DFT results

Q: What does r²SCAN+rVV10 give for NiO(100), bare before modification, with each of 5.8 O per nm² replaced by 2 Cl (1.38 nm² cell) (remark: a rebuilt layer, which a real surface needn't reach)?
A: The highest occupied level of the slab's upper half (relative to vacuum) is -6.01 eV and the lowest unoccupied level of the slab's upper half (relative to vacuum) is -5.56 eV.

Task: estimate the HSE06//r²SCAN+rVV10 result for β-Si₃N₄(0001) (F: 6.0 nm⁻², NH: 6.0 nm⁻²) plus 5.3 adsorbed HF per nm² (1.50 nm² cell) (remark: a rebuilt layer, which a real surface needn't reach).
Answer: highest occupied level of the slab's upper half (relative to vacuum) -6.75 eV and lowest unoccupied level of the slab's upper half (relative to vacuum) -0.97 eV

Task: estimate the r²SCAN+rVV10 result for initially bare anatase TiO2(101), after replacing 1.7 O per nm² by S (1.16 nm² cell).
Answer: highest occupied level of the slab's upper half (relative to vacuum) -6.85 eV and lowest unoccupied level of the slab's upper half (relative to vacuum) -5.31 eV

Task: estimate the r²SCAN+rVV10 result for initially bare α-quartz SiO2(0001), closed by siloxane bridges, after replacing 7.0 O per nm² by 2 F each (1.44 nm² cell) (remark: a rebuilt layer, which a real surface needn't reach).
Answer: highest occupied level of the slab's upper half (relative to vacuum) -9.62 eV and lowest unoccupied level of the slab's upper half (relative to vacuum) -2.07 eV

Q: What does HSE06//r²SCAN+rVV10 give for hydroxylated rutile SnO2(110), with 4.7 terminal OH and 4.7 bridging OH per nm², after replacing 0.8 OH per nm² by Cl (1.29 nm² cell) (remark: sensitive to the slab's thickness)?
A: The highest occupied level of the slab's upper half (relative to vacuum) is -8.43 eV and the lowest unoccupied level of the slab's upper half (relative to vacuum) is -5.19 eV.

Q: What does r²SCAN+rVV10 give for Cl-covered InP(110) at a coverage of 16.3 Cl atoms/nm², starting from the clean surface (1.47 nm² cell) (remark: a rebuilt layer, which a real surface needn't reach; this method missed its lab check on level shifts)?
A: The highest occupied level of the slab's upper half (relative to vacuum) is -6.50 eV and the lowest unoccupied level of the slab's upper half (relative to vacuum) is -5.48 eV.

Task: estimate the HSE06//r²SCAN+rVV10 result for initially clean amorphous HfO₂ after adsorption of 7.5 HF/nm² (1.20 nm² cell) (remark: a rebuilt layer, which a real surface needn't reach; one patch of a glass that a learned potential made).
Answer: highest occupied level of the slab's upper half (relative to vacuum) -8.22 eV and lowest unoccupied level of the slab's upper half (relative to vacuum) -2.62 eV

Q: What does HSE06//r²SCAN+rVV10 give for 4H-SiC(0001), with one H on each top Si atom, after replacing 1.0 H per nm² by F (0.98 nm² cell) (remark: on the hexagonally stacked one of this polytype's two terraces; r2SCAN+rVV10 missed its lab check on level shifts)?
A: The highest occupied level of the slab's upper half (relative to vacuum) is -6.96 eV and the lowest unoccupied level of the slab's upper half (relative to vacuum) is -3.29 eV.

Q: What does r²SCAN+rVV10 give for H-adsorbed β-Ga₂O₃(010) (rearranged, initially bare, 14.6 atoms/nm²) (1.37 nm² cell) (remark: a rebuilt layer, which a real surface needn't reach)?
A: The highest occupied level of the slab's upper half (relative to vacuum) is -6.56 eV and the lowest unoccupied level of the slab's upper half (relative to vacuum) is -1.90 eV.

Task: estimate the r²SCAN+rVV10 result for the initially bare AlN(101̄0) surface at HF coverage of 6.5 nm⁻² (0.93 nm² cell).
Answer: highest occupied level of the slab's upper half (relative to vacuum) -8.55 eV and lowest unoccupied level of the slab's upper half (relative to vacuum) -3.00 eV

Task: estimate the r²SCAN+rVV10 result for Si(100)-(2×1):H (one H on each dimer atom) with 1.7 H per nm² replaced by I (1.18 nm² cell) (remark: this method missed its lab check on level shifts).
Answer: highest occupied level of the slab's upper half (relative to vacuum) -5.56 eV and lowest unoccupied level of the slab's upper half (relative to vacuum) -4.13 eV

Q: What does r²SCAN+rVV10 give for HF-treated bixbyite Y₂O₃(111) (bare before treatment, 0.5 HF/nm² adsorbed) (1.94 nm² cell)?
A: The highest occupied level of the slab's upper half (relative to vacuum) is -5.66 eV and the lowest unoccupied level of the slab's upper half (relative to vacuum) is -2.03 eV.

Task: estimate the HSE06//r²SCAN+rVV10 result for OH-terminated amorphous InGaZnO₄ (restructured, HCl uptake of 5.2 molecules nm⁻²) (1.16 nm² cell) (remark: a rebuilt layer, which a real surface needn't reach; one patch of a glass that a learned potential made).
Answer: highest occupied level of the slab's upper half (relative to vacuum) -8.40 eV and lowest unoccupied level of the slab's upper half (relative to vacuum) -4.11 eV

Q: What does r²SCAN+rVV10 give for the (0001) surface of GaN, three quarters of its topmost gallium atoms capped by OH and the remainder by H₂O, following adsorption of 1.9 HCl per square nanometer (1.05 nm² cell) (remark: a rebuilt layer, which a real surface needn't reach; the polar slab has an unscreened field; the starting surface has a lower form)?
A: The highest occupied level of the slab's upper half (relative to vacuum) is -7.15 eV and the lowest unoccupied level of the slab's upper half (relative to vacuum) is -3.58 eV.

Q: What does r²SCAN+rVV10 give for In₂O₃ (bixbyite), (111) surface, no adsorbates (1.78 nm² cell)?
A: The highest occupied level of the slab's upper half (relative to vacuum) is -6.50 eV and the lowest unoccupied level of the slab's upper half (relative to vacuum) is -5.09 eV.

Task: estimate the HSE06//r²SCAN+rVV10 result for Si0.5Ge0.5(100)-(2×1), with one H on each dimer atom, after adsorbing 1.6 HF per nm² (1.23 nm² cell) (remark: a rebuilt layer, which a real surface needn't reach; one random arrangement of the alloy; r2SCAN+rVV10 missed its lab check on level shifts).
Answer: highest occupied level of the slab's upper half (relative to vacuum) -5.44 eV and lowest unoccupied level of the slab's upper half (relative to vacuum) -3.55 eV